Calculations on the 2D heterostructure Mo$_{0.75}$W$_{0.25}$S$_{2}$/MoSi$_{2}$N$_{4}$ with r2SCAN+rVV10 with HSE06 band edges yield a conduction band offset (Mo$_{0.75}$W$_{0.25}$S$_{2}$ relative to MoSi$_{2}$N$_{4}$) of -0.511 eV.